Computed values

monoclinic O7Sc2Si2 (space group No. 14) was studied in GGA-PBEsol, where its calculated Eg equals 4.66 eV.
rhombohedral Hg2Mg3STe4 (space group No. 160) was studied in r²SCAN, where its calculated Eg equals 0.78 eV.
orthorhombic LaN2OTa (space group No. 69) (-1.5% [100] uniaxial strain) was studied in HSE, where its calculated Eg equals 1.64 eV. Experimentally, unstrained LaN2OTa (perovskite) has an optical gap of 2.0 eV (powder, from absorption onset wavelength, diffuse reflectance).
Within B1WC, Mg6TiO8 (space group Fm-3m) is found to have a calculated Eg of 5.29 eV.